Calculated properties

Ca4GeN4(001) slab in #2, outermost layer Ca, subsurface CaN, from the bulk band edges
functional: DFT-r2SCAN
electron affinity (EA): 0.57 eV

Mo3Se4S2(0001) slab in #156, outermost layer Se, subsurface Mo, Se and S, from the bulk band edges
functional: DFT-HSE06
electron affinity (EA): 4.71 eV

barium hexahydroxocuprate(II) in #14, (10-1)-oriented surface, outermost layer H, subsurface O, from the bulk band edges
functional: DFT-r2SCAN
electron affinity (EA): 2.27 eV

BaCrO4 in Pnma, (210) surface, ending in O over O and BaCrO2, from the bulk band edges
functional: DFT-r2SCAN
electron affinity (EA): 4.77 eV